{"formula": "ZnHgTe2", "sg": "I-42d", "case": "temperature: 300", "xc": "r2SCAN+rVV10", "c-axis lattice thermal conductivity at 300 K from the Boltzmann transport equation with r2SCAN [W m-1 K-1]": 1.13}
{"formula": "SnRb2Te4", "sg": "C2/m", "case": "(31-2)-oriented surface", "xc": "r2SCAN+rVV10", "surface energy σ [J m⁻²]": 0.2}
{"formula": "GaZnLiO3", "sg": "Cmc21", "xc": "HSE", "calculated smallest valence-to-conduction band separation at the same k-point [eV]": 2.81, "crystal density [g/cm³]": 4.68, "formation energy with respect to competing phases [meV per atom]": 41}
{"formula": "BeLi2SiS4", "sg": "I-42m", "xc": "HSE", "net magnetic moment μ [μ_B/atom]": 0.0}
{"formula": "CoNi3O4", "sg": "Pm-3m", "xc": "r2SCAN+U", "V/N [Å³/atom]": 9}
{"formula": "Ge2Si2BrCl", "sg": "P-3m1", "xc": "rev-vdW-DF2", "ΔHf [eV per atom]": -0.4}
{"formula": "SnCu2BaTe2Se2", "sg": "P3121", "xc": "r2SCAN+rVV10", "net magnetic moment μ [μ_B/atom]": 0.0}
{"formula": "Be3Ni2Si", "sg": "R3m", "xc": "r²SCAN", "incompressibility [GPa]": 182}
{"formula": "GeSb4Te6I2", "sg": "C2221", "xc": "r²SCAN", "incompressibility [GPa]": 20}
{"formula": "CdMg5S6", "sg": "C2/m", "case": "wavelength: 193", "xc": "HSE", "HSE06 refractive index at 193 nm": 3.38, "Δn at 193 nm (HSE06 bands)": 0.056}
{"formula": "Lu3Pb2Li3Te8", "sg": "P2/m", "case": "(101)-oriented surface", "xc": "r2SCAN+rVV10", "E_vac − E_VBM [eV]": 4.4}
{"formula": "PtPdIr", "sg": "P4/nmm", "xc": "r2SCAN+rVV10", "remark": "the magnetic order is undecided", "net magnetic moment μ [μ_B/atom]": 0.1}
{"formula": "RhAlZnO4", "sg": "Imma", "xc": "r²SCAN", "ε_elec from r2SCAN": 4.80}
{"formula": "AlY2LiB8", "sg": "Amm2", "case": "spin-orbit: if heavy", "xc": "phonons alone in r2SCAN, at 300 K", "ρph(300 K) [micro-ohm cm]": 10.45, "electronic mean free path ℓ at T = 300 K from r²SCAN, with any spin–orbit coupling correction included [nm]": 21.4}
{"formula": "GaInCaO4", "sg": "Pnma", "xc": "HSE", "calculated band-gap energy [eV]": 4.1}
{"formula": "K3VO4 (tripotassium vanadate)", "sg": "Pnma", "xc": "r2SCAN+rVV10", "crystal density [g/cm³]": 2.72, "formation energy with respect to competing phases [meV per atom]": -147, "cohesive energy Ec [eV per atom]": 4.79}
{"formula": "Ga5AsN6", "sg": "Cmc21", "xc": "r2SCAN+rVV10", "V/N [Å³/atom]": 12}
{"formula": "In3Cs6As5", "sg": "Cmce", "xc": "r2SCAN+rVV10", "net magnetic moment μ [μ_B/atom]": 0.0}
{"formula": "pyrite-type nickel diphosphide", "case": "(111)-oriented surface, spin-paired calculation", "xc": "r²SCAN", "work function Φ [eV]": 5.1}
{"formula": "Zn3HgS4", "sg": "P-43m", "case": "carriers: electrons", "xc": "a model fitted to full electron-phonon transport (PBEsol, on bands fitted to HSE06's)", "peak directionally averaged thermoelectric power factor for electrons, predicted by a model fit to full matrix elements [μW/(cm K²)]": 4.1}
{"formula": "RuLa3N5", "sg": "P4/ncc", "xc": "r2SCAN+rVV10", "maximum on-site magnetic moment [μB]": 0.59, "μ_0M_s [T]": 0.00, "abs((N_↑ − N_↓)/(N_↑ + N_↓)) at EF [%]": 0.00, "E(lowest non-FM order) − E(FM) [meV per magnetic atom]": -70.5}
{"formula": "Nb3TaC4", "sg": "Cmmm", "xc": "r²SCAN", "net magnetic moment μ [μ_B/atom]": 0.0}
{"formula": "Sn2Ge", "sg": "P42/ncm", "case": "temperature: 300", "xc": "r²SCAN", "lattice thermal conductivity along the most conductive direction at 300 K (BTE, r2SCAN) [W m-1 K-1]": 15.66, "lattice contribution to the thermal conductivity at 300 K (directional average, single isotope per element, r2SCAN + BTE) [W m-1 K-1]": 15.35, "four-phonon (4ph) share of scattering among the phonons responsible for heat transport at 300 K from the Peierls–Boltzmann equation in r2SCAN [%]": 11.1, "phonon MFP at 50% of cumulative κL at 300 K from the Boltzmann transport equation with r2SCAN [nm]": 544.3, "BTE-calculated LTC along the a axis at 300 K using r2SCAN [W m-1 K-1]": 15.66, "κph(300 K) parallel to b from the Peierls–Boltzmann equation at the r²SCAN level [W m-1 K-1]": 15.66}
{"formula": "Al8Sc3Ge", "sg": "C2/m", "xc": "r²SCAN", "incompressibility [GPa]": 91}